Calculated properties

crystal & symmetry & functional & remark & E_mix (ref. Sc2Sb and Zr2Sb, both P4/nmm) [meV/atom] \\
\hline
ScZrSb & P4/nmm, no. 129 & TM & doubtful: it includes the strain energy of another functional's geometry & 50.99 \\